Ba$_{2}$MnNbO$_{6}$ (No. 62); r²SCAN+U; V/N 13 A^3/atom
Fe4Co3 (R-3m); r2SCAN meta-GGA; reflectance at 450 nm 50 %; reflectance at 550 nm 50 %; reflectance at 633 nm 50 %; reflectance at 650 nm 51 %
Ba2PtIn3 (Cm); r2SCAN meta-GGA; DOS at E$_{F}$ with SOC 0.32 per eV per atom
Sr$_{2}$PdPt (No. 123); r2SCAN meta-GGA; nearest-neighbour Sr–Pt distance 3.16 Å; nearest-neighbour Sr–Pd distance 3.21 Å
Hf$_{3}$VFe$_{4}$ (No. 123); r2SCAN meta-GGA; Fermi-level DOS projected onto Hf 5d orbitals (per eV per Hf atom) 0.30; Fermi-level DOS projected onto V 3d orbitals (per eV per V atom) 0.46; Fermi-level DOS projected onto Fe 3d orbitals (per eV per Fe atom) 0.61
La$_{3}$Te$_{4}$ (No. 220); r²SCAN+rVV10; CIE L* 65; a* coordinate in CIELAB color space -6; b* 0.00; CIELAB chroma C* 6
CaFe$_{2}$O$_{4}$ (No. 59); HSE06 hybrid DFT; highest Fe on-site moment magnitude within atom-centered spheres 4.04 μB; highest O on-site moment magnitude within atom-centered spheres 0.34 μB; vs measured: CaFe2O4 (Pnma): ordered moment = 4 μB (for Fe, 4.2 K)
Mn$_{3}$NiAl$_{4}$ (No. 123); r2SCAN meta-GGA (remark: metallic, and in good metals electrons carry most of the heat); B/G 1.26; longitudinal wave velocity 6.40 km/s; transverse speed of sound 3.97 km/s; average sound velocity 4.38 km/s; Debye temperature T$_{D}$ 550 K; κ$_{ph}$,min 1.4 W/(m·K)
CaFeV(P2O7)2 (P1); r²SCAN+U; per-atom electron population of the occupied O(2p) states 5.1; O 2p-band center vs. VBM (occupied states) -4.51 eV
Bi2O2S (I4/mmm); r2SCAN meta-GGA; nearest-neighbour Bi–O distance 2.30 Å; nearest-neighbour Bi–S distance 3.22 Å
KBi$_{3}$O$_{4}$Br$_{2}$ (No. 38); r2SCAN meta-GGA; per-atom electron population of the occupied K(3p) states 6.0; K 3p-band center vs. VBM (occupied states) -11.35 eV; per-atom electron population of the occupied Bi(6s) states 1.7; Bi 6s-band center vs. VBM (occupied states) -8.21 eV; per-atom electron population of the occupied Bi(6p) states 1.4; Bi 6p-band center vs. VBM (occupied states) -3.04 eV
K$_{2}$Pd$_{3}$ThS$_{6}$ (No. 69); r²SCAN+rVV10; EFG tensor eigenvalue V$_{zz}$ for Th -10.0 ×10²¹ V/m²; electric field gradient asymmetry η at the thorium nucleus 0.30; magnitude of the Th quadrupole coupling constant 752 MHz; highest Th NQR frequency 222 MHz